DFT results

Calculations on RuCaSb<sub>2</sub>Te<sub>6</sub> in P2/m with DFT (r2SCAN) yield an atomic volume of 32.0 A^3/atom. Calculations on Ta3B in R-3c with DFT (r2SCAN) yield an atomic volume of 15.8 A^3/atom.